## TiZr2Ba3O9 (P-3m1), Rb_Ba center (site 2 of 2), on 1 of 9 sublattice sites
HSE06 results
theoretical widest DOS gap near the Fermi level EF: 3.988 eV
theoretical E_LUMO − E_HOMO: 0.000 eV
maximum spin magnetic moment on a single atom: 0.059 Bohr magnetons

## IrRuO4 (I4_1md)
optB86b-vdW results
electronic density of states near the Fermi level (within about 0.4 eV): 0.496 states/eV per atom

## WSiGe (P3_212)
optB88-vdW results
formation energy: 0.09 eV atom⁻¹

## Ga2AlP3 (Cm), neutral Al vacancy (site 1 of 2), 36-atom cell
GGA-PBEsol results
remark: doubtful: the moment doesn't fit the electron count, so bands are partly filled on this k-mesh
total spin magnetic moment of the cell: 1.25 Bohr magnetons
maximum spin magnetic moment on a single atom: 0.212 Bohr magnetons

## Ir2UGe2 (I4/mmm), Pd_Ir center, on 1 of 10 sublattice sites
GGA-PBEsol results
remark: not the ground state
electronic density of states near the Fermi level (within about 0.4 eV): 1.546 states/eV per atom
spin polarisation of the electronic states near the Fermi level: 63.33 %
total spin magnetic moment of the cell: 11.22 Bohr magnetons
maximum spin magnetic moment on a single atom: 1.979 Bohr magnetons

## MgZn3Sn2O8 (C2/m), neutral Sn vacancy, 28-atom cell
mBEEF results
total spin magnetic moment of the cell: 4 Bohr magnetons
maximum spin magnetic moment on a single atom: 0.737 Bohr magnetons

## HfSbTe (Immm)
SevenNet-0 (machine-learned potential) results
remark: doubtful: it relaxed to a cell whose proportions differ from the given one's by over 8%
bulk modulus B: 69 GPa

## cinnabar (mercury(II) sulfide) (P3_221), Ga_Hg center, on 1 of 12 sublattice sites
r2SCAN+D3(BJ) results
cell parameter a: 4.070 angstrom
c-axis lattice parameter: 9.580 angstrom
mean distance between the dopant and its 2 nearest neighbours: 2.270 angstrom
relative change in volume per atom: -3.488 %